{"formula": "WSeTe", "sg": "P6₃mc, No. 186", "case": "two-dimensional crystal, 1L nanosheet", "xc": "rVV10", "energy of formation [eV per atom]": -0.09}
{"formula": "InGaAsSb", "sg": "Cm, No. 8", "xc": "PBEsol", "energy of formation [eV per atom]": -0.12}
{"formula": "TiOCl", "sg": "Pmmn, No. 59", "case": "two-dimensional crystal, 1L nanosheet", "xc": "LDA", "remark": "doubtful: it includes the strain energy of another functional's geometry", "energy of formation [eV per atom]": -2.65}
{"formula": "InGaSeTe", "sg": "R3m, No. 160", "xc": "r²SCAN", "remark": "doubtful: it includes the strain energy of another functional's geometry", "energy of formation [eV per atom]": -0.56}